{"formula": "Co3O4", "sg": "I41/amd", "case": "Ni substituting for Co (6-fold site), 1 in 12", "xc": "DFT-PBEsol", "maximum local spin moment [Bohr magnetons]": 2.284}
{"formula": "Ru2Th", "sg": "I41/amd", "case": "Ru-site Pt, 1-in-16 doping, with +1% equibiaxial strain parallel to (001)", "xc": "DFT-r2SCAN", "electronic density of states near the Fermi level (within about 0.4 eV) [states/eV per atom]": 1.027}